{"formula": "Pb2SnS2Se", "sg": "P1", "case": "neutral Sn-on-Se antisite (next to 3 Pb and 3 Sn), 36-atom cell, from the pure elements", "xc": "DFT (PBEsol)", "formation enthalpy [eV]": 2.03}
{"formula": "monoclinic Sc3Rh7P4", "sg": "C2/m, monoclinic", "case": "neutral missing P atom (5-fold site), vs. pure elements, 28 atoms/cell", "xc": "r2SCAN+D3(BJ)-ATM", "remark": "doubtful: it includes the strain energy of another functional's geometry", "formation enthalpy [eV]": 3.68}
{"formula": "trigonal TiSn3S6Te2", "sg": "P3m1, trigonal", "case": "neutral missing S atom (site 5 of 6), vs. pure elements, 36 atoms/cell", "xc": "PET-OMat-S (machine-learned potential)", "remark": "doubtful: it includes the strain energy of another functional's geometry", "formation enthalpy [eV]": 1.18}
{"formula": "rhombohedral Ag3GaBi3S8", "sg": "R-3m, rhombohedral", "case": "neutral Ga-on-S antisite defect (5-fold site), vs. pure elements, 30 atoms/cell", "xc": "PET-MAD-S 1.6 (machine-learned potential)", "formation enthalpy [eV]": 0.36}
{"formula": "orthorhombic Cs2ZnS2", "sg": "Ibam, orthorhombic", "case": "neutral He at an interstitial site, vs. pure elements, 30 atoms/cell", "xc": "r2SCAN meta-GGA", "formation enthalpy [eV]": 0.19}
{"formula": "trigonal NaSr2Ta3O9", "sg": "P-3m1, trigonal", "case": "neutral Na-on-Ta antisite defect (site 1 of 2), vs. pure elements, 45 atoms/cell", "xc": "PET-OMat-S (machine-learned potential)", "formation enthalpy [eV]": -0.67}
{"formula": "Sn2Ge2SSe7", "sg": "Pm", "case": "neutral Se-on-Sn antisite (next to 1 S and 5 Se), 24-atom cell, from the pure elements", "xc": "optPBE-vdW", "remark": "doubtful: it includes the strain energy of another functional's geometry", "formation enthalpy [eV]": 1.37}
{"formula": "trigonal Zr6PdSn2", "sg": "P31m, trigonal", "case": "neutral interstitial Sn, vs. pure elements, 27 atoms/cell", "xc": "HSE06 hybrid DFT", "remark": "doubtful: it includes the strain energy of another functional's geometry", "formation enthalpy [eV]": 1.12}
{"formula": "orthorhombic SnClBr", "sg": "Pnma, orthorhombic", "case": "neutral missing Sn atom, vs. pure elements, 24 atoms/cell", "xc": "rVV10", "formation enthalpy [eV]": 3.14}
{"formula": "orthorhombic Ca2Ag5Zn5", "sg": "Pmmm, orthorhombic", "case": "neutral missing Ca atom (next to 10 Ag and 8 Zn), vs. pure elements, 24 atoms/cell", "xc": "DFT-LDA", "remark": "doubtful: it includes the strain energy of another functional's geometry", "formation enthalpy [eV]": 3.11}
{"formula": "tetragonal YbRu2Si2", "sg": "I4/mmm, tetragonal", "case": "neutral missing Si atom, vs. pure elements, 25 atoms/cell", "xc": "MACE-MPA-0 (machine-learned potential)", "formation enthalpy [eV]": 4.14}
{"formula": "orthorhombic Ga3Al3As2Sb4", "sg": "Pmm2, orthorhombic", "case": "neutral missing Al atom (next to 2 As and 2 Sb), vs. pure elements, 24 atoms/cell", "xc": "HSE06 hybrid DFT", "remark": "doubtful: it includes the strain energy of another functional's geometry", "formation enthalpy [eV]": 3.30}
{"formula": "hexagonal TaMo2SnS8", "sg": "P-6m2, hexagonal", "case": "neutral missing S atom (site 4 of 4), vs. pure elements, 36 atoms/cell", "xc": "rev-vdW-DF2", "formation enthalpy [eV]": 3.11}
{"formula": "cubic Sc3ZrO", "sg": "Pm-3m, cubic", "case": "neutral interstitial Sc, vs. pure elements, 35 atoms/cell", "xc": "MACE-MPA-0 (machine-learned potential)", "formation enthalpy [eV]": 3.42}
{"formula": "orthorhombic In3GaAl3P7", "sg": "Imm2, orthorhombic", "case": "neutral missing In atom (site 3 of 3), vs. pure elements, 28 atoms/cell", "xc": "vdW-DF3-opt2", "remark": "doubtful: it includes the strain energy of another functional's geometry", "formation enthalpy [eV]": 3.98}
{"formula": "MgCuAs", "sg": "P3m1", "case": "neutral As vacancy (next to 6 Cu and 1 Mg), 54-atom cell, from the pure elements", "xc": "PET-OMat-S (machine-learned potential)", "formation enthalpy [eV]": 1.70}
{"formula": "trigonal Zr6AuSn2", "sg": "P31m, trigonal", "case": "neutral missing Zr atom (13-fold site), vs. pure elements, 27 atoms/cell", "xc": "rMS-RPBEl", "remark": "doubtful: it includes the strain energy of another functional's geometry", "formation enthalpy [eV]": 3.19}
{"formula": "tetragonal Ti2PdAl8", "sg": "P4/mmm, tetragonal", "case": "neutral missing Al atom (site 1 of 3), vs. pure elements, 44 atoms/cell", "xc": "HSE06 hybrid DFT", "remark": "doubtful: it includes the strain energy of another functional's geometry", "formation enthalpy [eV]": 1.28}
{"formula": "trigonal Sn2Pt3SSe9", "sg": "P3m1, trigonal", "case": "neutral Se-on-Pt antisite defect (site 1 of 3), vs. pure elements, 45 atoms/cell", "xc": "r2SCAN+rVV10", "remark": "doubtful: it includes the strain energy of another functional's geometry", "formation enthalpy [eV]": 2.09}
{"formula": "Rb2O", "sg": "R-3m", "case": "neutral H interstitial, 24-atom cell, Rb-rich", "xc": "PET-OMat-S (machine-learned potential)", "formation enthalpy [eV]": -1.31}
{"formula": "monoclinic In6P4AsSb", "sg": "C2, monoclinic", "case": "neutral O at an interstitial site, vs. pure elements, 36 atoms/cell", "xc": "r2SCAN meta-GGA", "formation enthalpy [eV]": -1.47}
{"formula": "Pb7Se4Te3", "sg": "Immm", "case": "neutral Pb-on-Se antisite (site 2 of 2), 28-atom cell, from the pure elements", "xc": "PET-MAD-S 1.6 (machine-learned potential)", "formation enthalpy [eV]": 2.43}
{"formula": "Nb12InSb3", "sg": "Pmmm", "case": "neutral Nb vacancy (site 3 of 5), 32-atom cell, from the pure elements", "xc": "r2SCAN meta-GGA", "formation enthalpy [eV]": 2.18}
{"formula": "CsRb3Cu2As2", "sg": "Pm", "case": "neutral As-on-Cu antisite, 32-atom cell, from the pure elements", "xc": "r2SCAN meta-GGA", "formation enthalpy [eV]": 0.06}